Simulation summary

Q: What does GGA-PBE give for an isolated sheet of In4Se2TeS (remark: doubtful: the cell and its end members may not have kept one structure)?
A: The mixing energy relative to isostructural In2SeS and In2SeTe sheets is -2.655 meV/atom.